Calculated properties

Cs$_3$Ga$_7$Ge$_6$As$_4$ (space group F$\bar{4}$3m), (110) slab
functional: r²SCAN+rVV10
surface energy: 0.81 J/m^2

La$_2$(CN$_2$)$_3$ (space group C2/m)
functional: HSE06
theoretical E$_g$: 3.81 eV

nickel stannate (NiSnO$_3$) (space group R3c)
functional: r²SCAN+U
largest site-resolved magnetic moment: 1.68 μB
magnetic polarization J: 0.00 T
E(lowest non-FM order) − E(FM): -17 meV per magnetic atom

ThSiSe (space group P21/m)
functional: r²SCAN
cell volume per atom: 24.0 Å^3/atom

Ga3BSe6 (space group P31m), (10-12) surface
functional: r²SCAN+rVV10
surface energy: 0.37 J/m^2

Mg$_4$Ir$_7$As$_6$ (space group Im$\bar{3}$m), (111) slab
functional: r²SCAN
surface energy: 1.09 J/m^2

YCuOS (space group P4/nmm)
functional: HSE06
theoretical direct gap E$_g$^dir: 2.69 eV
theoretical E$_g$^SOC: 2.68 eV
crystallographic density D$_x$: 5.46 g/cm^3
energy relative to competing phases: 26 meV atom⁻¹

KLa$_{12}$Sn$_2$VO$_{24}$ (space group R3)
functional: r²SCAN
bulk modulus B$_0$: 97 GPa

HgCd$_2$ZnO$_4$ (space group P1)
functional: r²SCAN
ΔH$_f$: -1.08 eV/atom

BeSiAs$_2$ (space group P$\bar{4}$m2)
functional: an optimally tuned hybrid (PBE-based)
tuned short-range exact-exchange mixing parameter: 26.8 %
spread of the WF selected for tuning: 2.92 Å²

Ca$_3$Y$_2$GeS$_4$ (space group C2/m)
functional: r²SCAN
ΔH$_f$: -2.12 eV/atom

NaCa$_3$MgRu$_2$Si$_2$ (space group P4/nmm)
functional: r²SCAN+rVV10
Wulff area ratio A$_{hkl}$/A$_{total}$ for the dominant form: 65 %
elongation ratio of the Wulff shape: 1

GdAg$_8$Hg$_{15}$CdGa$_7$S$_{32}$ (space group P1)
functional: r²SCAN
remark: the magnetic order is undecided
largest site-resolved magnetic moment: 6.96 μB
magnetic polarization J: 0.05 T
E(lowest non-FM order) − E(FM): 0.0 meV per magnetic atom

Na$_{14}$Tl (space group P4$_2$/mnm)
functional: r²SCAN
cell volume per atom: 35.5 Å^3/atom

Rh$_2$W$_3$O$_{12}$ (space group Cmm2)
functional: r²SCAN
ΔH$_f$: -1.79 eV/atom

Ag$_2$AlBO$_4$ (space group I$\bar{4}$)
functional: HSE06
theoretical direct gap E$_g$^dir: 2.87 eV
theoretical E$_g$^SOC: 2.44 eV